First-principles data

InAlCTe (R3m, #160), (11-20) surface, 7.1 Å thick by PBE+D4 -> ionization potential (IP) 4.57 eV